Simulation summary

Task: estimate the HSE06 (relaxed in HSE06) result for nitrogen incorporated in place of oxygen in an amorphous InGaZnO4 network quenched at 3 kelvin per picosecond (nearest neighbors of the original O atom: Ga (1.85 Å), Zn (1.97 Å), Zn (2.14 Å), In (2.21 Å)) (remark: a learned potential made the glass; not checked against measurements, and a related check on crystals missed; one site in one model; includes a lasting rearrangement of the glass).
Answer: (+/0) donor level below the conduction band 1.21 eV, (+/−) transition level above the valence band 1.48 eV and (+/0) donor level above the valence band 1.38 eV